Simulation summary

crystal & space group & method & energy of formation [eV per atom] \\
\hline
SrNi2(AsO4)2·2H2O & C2/m & r²SCAN+U & -1.6 \\
Cs$_2$NaAlAs$_2$ & Ibam, No. 72 & r²SCAN+rVV10 & -0.8 \\
Tutton salt Cs$_2$Co(SO$_4$)$_2$·6H$_2$O & - & r²SCAN+U & -1.4 \\
Y$_2$Mg$_3$Ni$_2$ & Cmmm, No. 65 & DFT-r2SCAN & -0.2 \\
TaNb$_6$Ge & R$\bar{3}$m, No. 166 & DFT-r2SCAN & -0.1 \\
BaPdMoO$_6$ & P312, No. 149 & DFT-r2SCAN & -1.9 \\
CaMg2Zn & Cmcm & DFT-r2SCAN & -0.2 \\
Rb3OsH7 & Fmm2 & DFT-r2SCAN & -0.3 \\
ordered TiPdCuIn$_{0.5}$Al$_{0.5}$ & P$\bar{4}$m2, No. 115 & DFT-r2SCAN & -0.5 \\
Na$_3$Cd$_2$CoO$_6$ & C2/m, No. 12 & r²SCAN+U & -1.3 \\
C13H12CrO5 & P-1 & r²SCAN+rVV10 & -0.3 \\
NaUO(PO$_4$) & C2/c, No. 15 & r²SCAN+U & -2.9 \\